compound & symmetry & case & method & DOS near EF (about ±0.4 eV) [states/eV per atom] \\
\hline
La2ZrRh4Sb3 & P-4m2, No. 115 & Sb-site Bi (Bi_Sb) (5-fold site), substituted fraction x = 1/9 & r²SCAN & 0.694 \\